Simulation summary

PBEsol on HSE06 geometries gives an O vacancy in α-quartz GeO$_{2}$ (charge +1, spin 1/2, about C1 symmetry, nucleus: Ge with 4 O at 1.74 to 1.75 Å, 3.18 Å from the atom with the most spin) (remark: this charge is never the stable one) a ⁷³Ge quadrupolar coupling constant of 7.17 MHz and a spin density integrated over the atom's Voronoi cell of 0.015 electrons.
r²SCAN+rVV10 gives the etch step (*Si)SiF3 + H2O(g) → *SiH + SiF3(OH)(g) (H2O breaking the last Si-Si back bond) on Si(111) with one H bonded to every outermost Si atom (periodic surface cell, 1.15 nm² in area) (remark: this method missed its lab check on barriers) an activation energy from the adsorbed state of 1.46 eV, an E$_{TS}$ − E$_{separated}$ reactants of 1.24 eV, an energy barrier of the back reaction from the adsorbed products of 2.35 eV and an overall barrier including desorption (largest rise from any state to a later one) of 1.46 eV.
PBEsol on r²SCAN+rVV10 geometries gives the perovskite phase of SrTiO$_{3}$ ((001) film at +3% biaxial strain, space group Ima2, pseudocubic axes a ≤ b) (remark: not checked against measurements) a mean Born effective charge Z*$_{aa}$ of Sr of 2.60 e, an average Born effective charge of Sr along the b axis of 2.60 e, a mean cc component of the Born effective charge tensor of Sr of 2.49 e, a mean Born effective charge Z*$_{aa}$ of Ti of 5.78 e, an average Born effective charge of Ti along the b axis of 5.78 e and a mean cc component of the Born effective charge tensor of Ti of 6.95 e.
RPBE-D3//r²SCAN+rVV10 predicts that AlMe2Cl adsorbed on hydroxylated wurtzite ZnO(10-10), with 3.0 terminal OH, 3.0 bridging OH and 3.0 H2O per nm² (coverage 0.75 per nm², intact) (remark: not checked against measurements; a bond of the surface opens) has an E$_{ads}$ (vs. ½ [AlMe2Cl]2) of -1.20 eV.